Simulation summary

IrCo$_{4}$ in I4/m, #87 was studied in r2SCAN + spin-orbit coupling, where its magnetic anisotropy constant K equals -5.17 MJ/m³ and its MCA energy equals -0.48 meV per magnetic atom.

Within r2SCAN+rVV10, SnHgAg$_{2}$Se$_{2}$S$_{2}$ in Fmm2, #42 is found to have an EFG asymmetry parameter η at the Ag site of 0.21, a V$_{zz}$(Hg) of 8.03 ×10²¹ V/m², an EFG asymmetry parameter η at the Hg site of 0.13, an absolute value of eQV_zz/h at the mercury nucleus of 75.1 MHz and a Hg NQR frequency ν$_{NQR}$ (highest line) of 37.7 MHz.

Within r2SCAN + spin-orbit coupling, InMnCl$_{2}$F in P4/mmm, #123 is found to have a magnetic anisotropy constant K of 0.039 MJ/m³ and a MCA energy of 0.027 meV per magnetic atom.

Within DFT (r2SCAN), Si$_{2}$ON$_{2}$ (disilicon dinitride oxide) in Cmc2$_{1}$, #36 (remark: signs depend on the cell's orientation) is found to have a SHG tensor component d$_{32}$ of 1.00 pm/V, a SHG tensor component d$_{33}$ of -0.65 pm/V and a SHG tensor component d$_{31}$ of 0.52 pm/V.